activated complex for boron diffusion into the (100) face of tungsten, 1.2 B atoms/nm², between its most stable site on the surface and that up to 2.15 Å deep
functional: rev-vdW-DF2
remark: the saddle leads to a state with a displaced host atom
height of B above the clean surface's top atoms: 0.31 Å
distance from B to the nearest W: 2.18 Å
Bader charge of B: -0.72 e